Simulation summary

Task: estimate the vdW-DF result for a carbon-on-nitrogen substitution (CN) (site 3 of 8) in Al3GaB4N8 (space group Cm, #8) (1 in 16) (remark: doubtful: it includes the strain energy of another functional's geometry).
Answer: ΔE_sub 4.49 eV

Task: estimate the PET-OMat-S (machine-learned potential) result for an aluminum-on-germanium substitution (AlGe) (site 3 of 10) in Ge10Si5C (space group Pm, #6) (1 in 20).
Answer: ΔE_sub -0.06 eV

Q: What does MACE-MPA-0+D3(BJ) (machine-learned potential) give for NbTaY2N4O2 (space group C2, #5)?
A: The volume per atom is 12.6 A^3/atom.

Q: What does DFT-PBEsol give for Zn2Pt3Ti2 (space group R-3m, #166)?
A: The min. optical phonon freq. at Γ (imag. as negative) is 61.47 cm-1.

Task: estimate the DFT-HSE06 result for RbSO2H (space group C2/m, #12).
Answer: calculated widest DOS gap near the Fermi level EF 4.691 eV and calculated highest occupied to lowest unoccupied eigenvalue gap 4.691 eV

Task: estimate the MACE-MPA-0 (machine-learned potential) result for a neutral interstitial boron atom (B(i)) in InPtBa2O6 (space group Fm-3m, #225) (30-atom cell, from the pure elements).
Answer: formation energy -0.68 eV

Task: estimate the DFT-HSE06 result for an indium-on-calcium substitution (InCa) in a sheet of TlCaBr3 (1 in 6).
Answer: lattice parameter along the a axis 4.322 Å, lattice parameter b 12.04 Å, z_max − z_min of the atomic positions 4.135 Å, ⟨dNN⟩ (dopant site, 6-fold coordination) 2.933 Å and ΔA_atom/A_atom -0.087 %

Q: What does DFT-r2SCAN give for a vanadium-on-tantalum substitution in TaO2 (space group I4_1/a, #88) (1 in 8) (remark: doubtful: the moment doesn't fit the electron count, so bands are partly filled on this k-mesh)?
A: The net spin magnetization integrated over the cell is 3.191 μ_B and the maximum site-projected spin moment is 2.172 μ_B.

Task: estimate the DFT-HSE06 result for a neutral Ce-on-Ni antisite in CeNi2Si2 (space group I4/mmm) (25-atom cell).
Answer: N(E) within ~0.4 eV of EF 0.529 states/eV per atom

Q: What does HSEsol give for NiPtCo2Fe2(10-10) (space group P-3m1, #164) (14.0 Å film) (remark: doubtful: it includes the strain energy of another functional's geometry)?
A: The surface energy per unit area is 2.46 J/m2.

Q: What does DFT-PBEsol give for a neutral niobium-on-vanadium antisite (Nb(V)) (site 1 of 4) in V8Nb3Zr (space group P3m1, #156) (36-atom cell)?
A: The N(E) within ~0.4 eV of EF is 1.107 states/eV per atom.

Q: What does r²SCAN+rVV10 give for Al2InScN4(0 1 0) (space group C2/m, #12) (6.1 Å film)?
A: The surface energy per unit area is 2.45 J/m2.